Calculated properties

Compound  System  Theory  Remark  Result
clean (110) facet of Mo  reaction [C6H6N]* + Mo(NtBu)2(NMe2)2 → NMe2* + [C6H6N]Mo(NtBu)2(NMe2)* (Mo(NtBu)2(NMe2)2 = bis(tert-butylimido)bis(dimethylamido)molybdenum) at a full inhibitor layer of aniline (bound by aniline → C6H6N* + ½ H2; 2.6 per nm²), less one molecule per cell,, simulation cell cross-section 1.54 nm²  rev-vdW-DF2//r2SCAN+rVV10  not checked against measurements; an unconfirmed saddle  saddle-point energy relative to the isolated reactants -0.63 eV; ETS − EIS, with the adsorbed state as initial state (IS) 0.28 eV
a-Si3N4 slab terminated by NH2 (4.3 nm⁻²) and NH (4.3 nm⁻²)  reaction N-[C4H8O]* + Hf(NMe2)4 → N-Hf(NMe2)3* + [C4H8O]NMe2* (Hf(NMe2)4 = tetrakis(dimethylamido)hafnium) at a full inhibitor layer of butanal (bound by butanal → C4H8O*; 0.9 per nm²), simulation cell cross-section 1.16 nm²  HSE06-D3(BJ)//r2SCAN+rVV10  not checked against measurements; its edge-sharing tetrahedra may be unusually reactive; one patch of a glass that a learned potential made; the slab has a lower form  saddle-point energy relative to the isolated reactants 1.40 eV; ETS − EIS, with the adsorbed state as initial state (IS) 2.61 eV; reaction energy from the separated reactants to the adsorbed products -0.33 eV
clean (110) facet of W  reaction MoF6 → MoF5* + F* at a full inhibitor layer of pyridine (bound by pyridine → C5H4N* + ½ H2; 4.7 per nm²), simulation cell cross-section 1.48 nm²  optB88-vdW//r2SCAN+rVV10  not checked against measurements; from a constrained structure, not a true saddle; other bonds change too; the inhibitors move aside, over an unknown barrier; the top may be a constrained point on the way into the layer  saddle-point energy relative to the isolated reactants -0.56 eV; transition-state destabilization by the inhibitor (positive if raised), inhibited minus uninhibited surface at their respective best sites 2.15 eV
hydroxylated m-ZrO2(-111), bridging OH coverage 4.5 nm⁻²  reaction O-[C5H13O2Si]* + Hf(NMe2)4 → O-Hf(NMe2)3* + [C5H13O2Si]NMe2* (Hf(NMe2)4 = tetrakis(dimethylamido)hafnium) at a full inhibitor layer of trimethoxy(propyl)silane (bound by Si(nPr)(OMe)3 + H* → SiC5H13O2* + CH4O; 2.3 per nm²), less one molecule per cell,, simulation cell cross-section 1.33 nm²  HSE06-D3(BJ)//r2SCAN+rVV10  not checked against measurements; from a constrained structure, not a true saddle; the true top may be higher  saddle-point energy relative to the isolated reactants 0.37 eV; ETS − EIS, with the adsorbed state as initial state (IS) 2.81 eV
a-HfO2 with a surface OH coverage of 6.7 per nm²  reaction Hf(NMe2)4 → HfC8H24N4(H)* (in which the surface's O-H bond parts, with what it took from the surface in brackets; Hf(NMe2)4 = tetrakis(dimethylamido)hafnium), simulation cell cross-section 1.19 nm²  HSE06-D3(BJ)//r2SCAN+rVV10  r2SCAN+rVV10 missed its lab check on barriers; from a constrained structure, not a true saddle; one patch of a glass that a learned potential made  saddle-point energy relative to the isolated reactants -2.47 eV
a-SiO2 with a surface OH coverage of 4.1 per nm²  reaction O-[C4H12NSi]* + AlMe2(OiPr) → O-AlMe(OiPr)* + [C4H12NSi]Me (AlMe2(OiPr) = isopropoxodimethylaluminium) at a full inhibitor layer of bis(dimethylamino)dimethylsilane (bound by SiMe2(NMe2)2 + H* → SiC4H12N* + C2H7N; 2.1 per nm²), simulation cell cross-section 1.45 nm²  rev-vdW-DF2//r2SCAN+rVV10  not checked against measurements; one patch of a glass that a learned potential made; the slab has a lower form  saddle-point energy relative to the isolated reactants 0.77 eV; ETS − EIS, with the adsorbed state as initial state (IS) 2.01 eV; reaction energy from the separated reactants to the adsorbed products -1.32 eV; ΔEr for non-interacting reactants going to non-interacting products -0.26 eV
bare Pt(111)  reaction HfCl4 → HfCl3* + Cl* at a full inhibitor layer of (dimethylamino)trimethylsilane (bound by SiMe3(NMe2) → SiC5H14N* + ½ H2; 1.8 per nm²), less one molecule per cell,, 1.67 nm² cell  optB88-vdW//r2SCAN+rVV10  not checked against measurements; an unconfirmed saddle  saddle-point energy relative to the isolated reactants -1.83 eV; ETS − EIS, with the adsorbed state as initial state (IS) 0.38 eV; transition-state destabilization by the inhibitor (positive if raised), inhibited minus uninhibited surface at their respective best sites -0.61 eV
clean (0001) facet of Ru  reaction Hf(NMe2)4 → C8H23HfN4* + H* (by C-H scission; Hf(NMe2)4 = tetrakis(dimethylamido)hafnium) at a full inhibitor layer of butanal (bound by butanal → C4H7O* + ½ H2; 3.8 per nm²), less one molecule per cell,, simulation cell cross-section 1.57 nm²  r2SCAN+rVV10  not checked against measurements  saddle-point energy relative to the isolated reactants -0.38 eV; ETS − EIS, with the adsorbed state as initial state (IS) 0.78 eV; transition-state destabilization by the inhibitor (positive if raised), inhibited minus uninhibited surface at their respective best sites 3.19 eV; reaction energy from the separated reactants to the adsorbed products -1.01 eV
Si27C18O45H54 supercell representing low-k OSG (SiCOH) with 2 terminal methyls per 3 Si  reaction Si-O + HF → Si-F + H-O of one molecule with one Si-O bond, one typical bond, r = 1.63 Å, θ(Si–O–Si) = 148°, nearest neighbors of attacked Si: 3 O and 1 C, of leaving O: 2 Si  r2SCAN on r2SCAN+rVV10 geometries  barely checked against measurements; the glass is a bond-switching model; probably about 0.2 eV too low, to judge by coupled cluster on molecules; the highest of 2 saddles  transition state energy ETS (referenced to the free gas and pristine glass) 1.03 eV; ETS − E(lowest state of the molecule beside the bond) 0.67 eV
bare TiN(100)  reaction Ru(chd)(CO)3 → C9H7O3Ru* + H* (by C-H scission, on the surface's metal atoms; Ru(chd)(CO)3 = tricarbonyl(1,3-cyclohexadiene)ruthenium) at a full inhibitor layer of pyridine (bound by pyridine → C5H4N* + ½ H2; 4.5 per nm²), 1.78 nm² cell  r2SCAN+rVV10  not checked against measurements; from a constrained structure, not a true saddle  saddle-point energy relative to the isolated reactants 3.10 eV; transition-state destabilization by the inhibitor (positive if raised), inhibited minus uninhibited surface at their respective best sites 3.45 eV
Si(100)-(2×1), with one Cl on each dimer atom  reaction Cl* + Ge2H6 → H* + GeH2(GeH3)Cl, 1.18 nm² cell  ωB97M-V//r2SCAN+rVV10 with a CCSD(T) cluster correction  r2SCAN+rVV10 missed its lab check on barriers  saddle-point energy relative to the isolated reactants 1.35 eV
a-Al2O3 with a surface OH coverage of 7.2 per nm²  reaction [C2H2N3]* + Mo(CO)6 → [C2H2N3]Mo(CO)5* + CO at a full inhibitor layer of 1,2,4-triazole (bound by triazole + OH* → C2H2N3* + H2O; 2.7 per nm²), simulation cell cross-section 1.11 nm²  r2SCAN+rVV10  not checked against measurements; an unconfirmed saddle; one patch of a glass that a learned potential made; the slab has a lower form  saddle-point energy relative to the isolated reactants 0.90 eV; ETS − EIS, with the adsorbed state as initial state (IS) 1.69 eV